According to CCSD(T)//ωB97X-D3(BJ), the gas-phase reaction CoCp(CO)2 + SiH(NH2)3 → CoH(CO)2 + Si(NH2)3(cyclo[CHCHCHCHCH]) (second reactant: a molecular model of a hydride on nitride; surface modeled: silicon nitride) (remark: not checked against measurements) has a ΔrH(298 K) of 266.7 kJ mol⁻¹.
At the ωB97M-V//PBE0-D3(BJ) level, the gas-phase reaction Ta(iBu)Cl4 → TaHCl4 + Me2C=CH2 (remark: not checked against measurements) shows a ΔH_rxn at 298 K of 101.8 kJ mol⁻¹, a ΔG_rxn at 298 K and 1 bar of 51 kJ mol⁻¹, a ΔG_rxn at 500 K and 1 bar of 14 kJ mol⁻¹ and a ΔG_rxn at 700 K and 1 bar of -22 kJ mol⁻¹.
According to PBE0-D3(BJ), the gas-phase reaction ZnMe2 + NH3 → ZnMe(NH2) + CH4 (remark: not checked against measurements) has a ΔH_rxn at 298 K of -34.1 kJ mol⁻¹ and an entropy change of the reaction at 298 K and 1 bar of 2 J/(mol K).
At the ωB97M-V//ωB97X-D3(BJ) level, the gas-phase reaction Si(CH3)3(NHSi(CH3)3) + Si(OH)(NH2)3 → Si(CH3)3(OSi(NH2)3) + Si(CH3)3(NH2) (second reactant: a molecular model of a silanol on nitride; surface modeled: silicon nitride) (remark: not checked against measurements) shows a ΔrH(298 K) of -54.2 kJ mol⁻¹, a Gibbs free energy of the products relative to the reactants at 100 °C and 1 bar of -56.2 kJ mol⁻¹, a Gibbs free energy of the products relative to the reactants at 200 °C and 1 bar of -56.5 kJ mol⁻¹, a Gibbs free energy of the products relative to the reactants at 300 °C and 1 bar of -56.7 kJ mol⁻¹ and a Gibbs free energy of the products relative to the reactants at 400 °C and 1 bar of -56.8 kJ mol⁻¹.